optB88-vdW gives Al3 Hf2 Ti2 in Cmmm a N(E) within ~0.4 eV of E_F of 0.619 states/eV per atom.

DFT-HSE06 gives a cobalt-for-ruthenium substitution in Al6 Ru1 in Cmcm (on 1 of 4 sublattice sites) a N(E) within ~0.4 eV of E_F of 0.238 states/eV per atom.

HSE06+D3(BJ) gives Bi substituting for S in Sn3Ge2S2Se8 in P-3m1 (1 in 6) (remark: doubtful: it relaxed to a cell whose proportions differ from the given one's by over 8%) a N(E) within ~0.4 eV of E_F of 0.140 states/eV per atom.

r2SCAN+D3(BJ) predicts that the neutral sulfur vacancy (next to 1 V and 2 W) in Nb1 S8 V2 W1 in Pmm2 (24 atoms/cell) has a N(E) within ~0.4 eV of E_F of 0.333 states/eV per atom, a DOS spin polarization near E_F of -29.10 %, a total spin magnetic moment of the cell of 5.492 μB and a maximum atom-resolved spin moment of 1.299 μB.